| crystal | symmetry | system | method | remark | result | expt. |
|---|---|---|---|---|---|---|
| C15 LaPt2 | Fd-3m | - | r2SCAN meta-GGA | - | density of states N(E) averaged over approximately EF ± 0.2 eV 0.362 states/eV per atom | - |
| ZnRe2 | I4/mmm | on the lattice of Re2Al | DFT (PBEsol) | - | density of states N(E) averaged over approximately EF ± 0.2 eV 0.498 states/eV per atom; ⟨vF⟩ 4.640 10⁵ m/s | - |
| C15 Co2Zr | - | on the lattice of ZrCr2 | DFT-LDA | - | density of states N(E) averaged over approximately EF ± 0.2 eV 1.446 states/eV per atom; maximum spin magnetic moment on a single atom 0.001 μB | - |
| ordered In0.25Ga0.75As0.5Sb0.5 | Pm | - | DFT (PBE) | doubtful | density of states N(E) averaged over approximately EF ± 0.2 eV 0.069 states/eV per atom | - |
| NbMo7 | C2/m | - | DFT (PBEsol) | - | density of states N(E) averaged over approximately EF ± 0.2 eV 0.566 states/eV per atom | - |
| W7Co | Im-3m | - | DFT-LDA | - | density of states N(E) averaged over approximately EF ± 0.2 eV 0.771 states/eV per atom; spin polarisation in the vicinity of the Fermi level -14.27 %; maximum spin magnetic moment on a single atom 0.884 μB | - |
| Fe3Ni2 | C2/m | -1.5% uniaxial strain along [001] | DFT (PBE) | - | density of states N(E) averaged over approximately EF ± 0.2 eV 1.064 states/eV per atom; spin polarisation in the vicinity of the Fermi level -56.96 %; maximum spin magnetic moment on a single atom 2.607 μB; strain energy per atom 2.816 meV atom⁻¹; applied uniaxial stress (σ > 0 for tension) -5.027 GPa | unstrained Fe0.6Ni0.4 (alloy, Fm-3m): ordered moment = 2.44 μB (polycrystal, for Fe, 298 K, disordered, neutron scattering) |
| WVN2 | Pmn21 | +4.5% biaxial strain in the (001) plane | DFT (PBEsol) | - | density of states N(E) averaged over approximately EF ± 0.2 eV 0.629 states/eV per atom; strain energy per atom 34.99 meV atom⁻¹; average in-plane stress (tensile positive) 10.19 GPa | - |